Task: estimate the r2SCAN on r2SCAN+rVV10 geometries result for the reaction Si-C + H2O → Si-OH + H-C of one molecule with one Si-C bond in non-crystalline SiC hydrogenated to 42 at.% H (cell formula Si₄₀C₄₄H₆₀) (single site chosen for low TS energy, bond length: 1.92 Å, attacked Si coordination: 1 H + 3 C, leaving C coordination: 4 Si, angles to the bond at that C: 82°, 110°, 130°) (remark: barely checked against measurements; the glass is a bond-switching model; probably about 0.2 eV too low, to judge by coupled cluster on molecules).
Answer: transition-state energy relative to the gas-phase molecule and pristine glass 1.20 eV and activation energy relative to the molecule's lowest-energy state next to the bond 0.99 eV